r²SCAN predicts that Hf4Bi5Sb3 (space group Fmm2) has a mean distance from Bi to its 5 nearest neighbours of 3.095 Å.